Calculated properties

With DFT (r2SCAN), we obtain for Sr2Pb4Te3Se3 in #12 a mean electron mass of 0.25 m_e.
Calculations on titanium dioxide in #194 with hybrid DFT (HSE06) yield a mean electron mass of 0.97 m_e. Experiment gives TiO2 (anatase, I41/amd) an electron mass of 1 m_e (approximate).